Im-3m Ta(110) on C2/c Nb2O5(001) was studied in r2SCAN+rVV10 (remark: this method failed a lab check: work of separation), where its work of separation equals 2.62 J/m².